PET-OMat-S (machine-learned potential) predicts that the (11-20) surface of La2PAs (space group R-3m) (4.3 Å film) has a surface energy of 0.88 J/m². PET-MAD-S 1.6 (machine-learned potential) gives the (100) La2Ir2Cu surface (space group Immm, no. 71) (t_film = 8.6 Å) a surface energy of 1.23 J/m². r2SCAN meta-GGA predicts that the (11-20) SrHSBr surface (space group P63mc, no. 186) (t_film = 7.0 Å) has a surface energy of 0.37 J/m². DFT (PBEsol) gives the (010) AgAuS2 surface (space group C2/m, no. 12) (t_film = 3.6 Å) a surface energy of 0.54 J/m². r2SCAN+rVV10 predicts that the (100) FePd6Zn5 surface (space group C2/m, no. 12) (t_film = 6.5 Å) has a surface energy of 1.61 J/m². DFT (PBEsol) predicts that the (11-20) NiCuF6 surface (space group R-3, no. 148) (t_film = 12.2 Å) has a surface energy of 0.73 J/m². PET-OMat-S (machine-learned potential) predicts that the (11-20) LaZrNi2Ge2 surface (space group P-3m1, no. 164) (t_film = 6.3 Å) has a surface energy of 1.41 J/m². r2SCAN meta-GGA predicts that the (001) surface of Co4InO8 (space group F-43m) (12.2 Å film) (remark: doubtful: the run may have ended in a false, metastable or unconverged electronic or spin state) has a surface energy of 0.88 J/m². r2SCAN meta-GGA predicts that the (001) surface of Zr2ZnN (space group Cmcm) (6.6 Å film) has a surface energy of 1.72 J/m². r2SCAN+D3(BJ)-ATM predicts that the (001) surface of YWN2 (space group Pnma) (15.6 Å film) (remark: doubtful: it includes the strain energy of another functional's geometry) has a surface energy of 2.63 J/m². HISS predicts that the (001) Zr6NbRh5 surface (space group Immm, no. 71) (t_film = 20.6 Å) (remark: doubtful: it includes the strain energy of another functional's geometry) has a surface energy of 1.64 J/m². HSEsol+SOC gives the (001) lead dioxide surface (space group Pnnm, no. 58) (t_film = 8.5 Å) (remark: doubtful: it includes the strain energy of another functional's geometry) a surface energy of 1.43 J/m².